compound  symmetry  case  method  remark  result  observed
Cu$_2$NI  I-4m2  under an applied pressure of 8 GPa  DFT (LDA)  -  N(E) within ~0.2 eV of E$_F$ 0.630 states/eV per atom; mean Fermi speed 3.682 10⁵ m/s  -
NaBiH$_6$  R-3  under biaxial strain of +1.5% in the (0001) plane, other dimensions fixed  DFT-PBEsol  doubtful  N(E) within ~0.2 eV of E$_F$ 0.073 states/eV per atom  -
Nb$_2$FePt$_3$  R-3m  -  DFT-PBE  not the ground state  N(E) within ~0.2 eV of E$_F$ 1.230 states/eV per atom; degree of spin polarisation around E$_F$ -11.47 %; largest atomic spin magnetic moment 2.618 μB  -
TiVC$_2$  P4/mmm  -  AM05  -  N(E) within ~0.2 eV of E$_F$ 0.407 states/eV per atom; mean Fermi speed 4.514 10⁵ m/s  -
Lu2FeAl3  R-3m  -  r2SCAN+rVV10  -  N(E) within ~0.2 eV of E$_F$ 0.675 states/eV per atom; degree of spin polarisation around E$_F$ -18.51 %; largest atomic spin magnetic moment 2.668 μB  -
SbTaBi2Br2  P-6m2  on the lattice of SbTaBi2Cl2  PBE+D3(BJ)  -  N(E) within ~0.2 eV of E$_F$ 0.462 states/eV per atom  -
Pd  Fm-3m  -  DFT-PBE  -  N(E) within ~0.2 eV of E$_F$ 2.131 states/eV per atom; mean Fermi speed 2.925 10⁵ m/s; free-carrier plasma energy averaged over all directions 7.422 eV; mean ρ$_0$ × λ over crystal directions 4.130 10⁻¹⁶ Ω m²  plasma energy = 6.5 eV (crystalline, Drude range up to 0.16 eV, damping 0.16 eV, optical)
Nb2W5  C2/m  -1% biaxial strain in the (010) plane  DFT-PBE  -  N(E) within ~0.2 eV of E$_F$ 0.422 states/eV per atom; strain energy 4.580 meV atom⁻¹; average of the two in-plane principal stresses (tension taken as positive) -4.635 GPa  -
Au$_2$Ta$_2$P$_3$Cl$_3$  Amm2  -  SCAN  -  N(E) within ~0.2 eV of E$_F$ 0.358 states/eV per atom  -
InAl$_3$C$_3$  P-6m2  keeping the InGa$_3$C$_3$ lattice  DFT-PBEsol  -  N(E) within ~0.2 eV of E$_F$ 0.309 states/eV per atom  -
IrPt2  Immm  +1% biaxial strain in the (001) plane  DFT-PBE  doubtful: the average over energy may be far from the value at the Fermi level itself, and can even change the other way  N(E) within ~0.2 eV of E$_F$ 1.734 states/eV per atom  -
VGeSi  I4mm  keeping the WGeSi lattice  DFT-PBE  -  N(E) within ~0.2 eV of E$_F$ 0.445 states/eV per atom; mean Fermi speed 4.773 10⁵ m/s  -
ZnSiSb$_2$  P3m1  -  vdW-DF-cx  -  N(E) within ~0.2 eV of E$_F$ 0.300 states/eV per atom  -
fcc Ag  -  under an applied pressure of 6 GPa  rSCAN  -  N(E) within ~0.2 eV of E$_F$ 0.248 states/eV per atom; mean Fermi speed 14.99 10⁵ m/s  -
SbBN$_2$  Pmmn  -  DFT-PBE  -  N(E) within ~0.2 eV of E$_F$ 0.280 states/eV per atom  -
WReO$_6$  P4/mmm  under biaxial strain of +3% in the (110) plane, other dimensions fixed  DFT-PBEsol  -  N(E) within ~0.2 eV of E$_F$ 0.186 states/eV per atom  -
epsilon-FeSi-type NiSi  -  -  LDA (VWN)  -  N(E) within ~0.2 eV of E$_F$ 0.327 states/eV per atom  -
ZrN  Fm-3m  keeping the TiN lattice  DFT-PBE  -  N(E) within ~0.2 eV of E$_F$ 0.264 states/eV per atom; mean Fermi speed 12.01 10⁵ m/s; modulus of rigidity (Hill average) 247.3 GPa; Young's modulus (Voigt–Reuss–Hill average) 654.9 GPa; elastic stiffness constant C$_{11}$ 1388 GPa; elastic stiffness constant C$_{12}$ 234.9 GPa  unstrained ZrN (NaCl type, Fm-3m): shear modulus = 159 GPa; unstrained ZrN (fcc, Fm-3m): Young's modulus = 510 GPa
P  Cmce  under biaxial strain of +2.4% in the (010) plane, other dimensions fixed  PBE+D3(BJ)  -  N(E) within ~0.2 eV of E$_F$ 0.037 states/eV per atom; strain energy 9.837 meV atom⁻¹; average of the two in-plane principal stresses (tension taken as positive) 3.570 GPa  -
β-NiZn  Pm-3m  -  PW91  -  N(E) within ~0.2 eV of E$_F$ 0.578 states/eV per atom; mean Fermi speed 4.843 10⁵ m/s  -
TlBiSe2  R-3m  on the lattice of TlBiS2  DFT-r2SCAN  -  N(E) within ~0.2 eV of E$_F$ 0.006 states/eV per atom  -
TaNbO$_2$S$_2$  Cm  -  DFT (LDA)  -  N(E) within ~0.2 eV of E$_F$ 0.440 states/eV per atom  -
Au$_2$Cu$_2$In  P3m1  -  DFT-PBE  -  N(E) within ~0.2 eV of E$_F$ 0.289 states/eV per atom  -
α-Sn  Fd-3m  biaxially strained by -1% in the (111) plane  DFT-PBEsol  -  N(E) within ~0.2 eV of E$_F$ 0.046 states/eV per atom  -